{"formula": "GaZnLiGeP₂S₂", "sg": "P2, no. 3", "xc": "Boltzmann equation in r2SCAN", "coherence fraction κC/(κP + κC) at 300 K from r2SCAN BTE calculations [%]": 0.87, "r2SCAN anisotropy ratio (max/min) of the lattice thermal conductivity κL at 300 K": 3.7, "lowest directional κL at 300 K (r2SCAN) [W/(m K)]": 6.16, "mean relative phonon linewidth at 300 K (r2SCAN) [%]": 0.8, "average κL at 300 K (BTE, r2SCAN) [W/(m K)]": 17.06}